{"compound": "slab model of the monoclinic HfO2 (-111) surface (P21/c, free-standing, 5 cation layers)", "system": "surface loading of 3 NH3 for every 44 Å² of each face", "method": "r²SCAN+rVV10", "remark": "not checked against measurements", "cation interlayer relaxation Δd_1,2 vs. bulk (counted from the surface inward, top and bottom averaged) [%]": 0.2, "cation interlayer relaxation Δd_2,3 vs. bulk (counted from the surface inward, top and bottom averaged) [%]": 0.2}
{"compound": "polar o-phase (Pca21) Hf0.5Zr0.5O2 (111) film with 5 layers of metal ions and vacuum on both sides", "system": "polarization along the c axis, alternating Hf/Zr layers, NH2⁻ added to the positive side and H⁺ to the negative side, 1 of each per 45 Å² surface cell", "method": "r²SCAN+rVV10", "remark": "not checked against measurements", "bulk-referenced out-of-plane strain between cation planes 1 and 2 (labeled from the face with positive bound polarization charge) [%]": 0.6, "bulk-referenced out-of-plane strain between cation planes 2 and 3 (labeled from the face with positive bound polarization charge) [%]": -0.3, "bulk-referenced out-of-plane strain between cation planes 3 and 4 (labeled from the face with positive bound polarization charge) [%]": 0.0, "bulk-referenced out-of-plane strain between cation planes 4 and 5 (labeled from the face with positive bound polarization charge) [%]": -0.4}
{"compound": "slab model of the tetragonal ZrO2 (112) surface (P42/nmc, free-standing, 8 cation layers)", "system": "indices for (a, b, c) = (3.6, 3.6, 5.2) Å, substitutional NH on O sites, 1 per 37 Å² on each side", "method": "r²SCAN+rVV10", "remark": "not checked against measurements; it may have no barrier to the lower form; only metastable", "cation interlayer relaxation Δd_1,2 vs. bulk (counted from the surface inward, top and bottom averaged) [%]": -14.4, "cation interlayer relaxation Δd_2,3 vs. bulk (counted from the surface inward, top and bottom averaged) [%]": 7.6, "cation interlayer relaxation Δd_3,4 vs. bulk (counted from the surface inward, top and bottom averaged) [%]": -1.9, "cation interlayer relaxation Δd_4,5 vs. bulk (counted from the surface inward, top and bottom averaged) [%]": 0.4}